Simulation summary

1. ordered Hf1.5Zr0.5Si (space group Fmm2, #42): r2SCAN meta-GGA volume 18.8 Å³ per atom
2. EuCoP (space group P6_3/mmc, #194): r2SCAN meta-GGA largest atomic moment 6.70 μB, magnetisation 1.18 T, size of the spin polarisation at Fermi level 79 %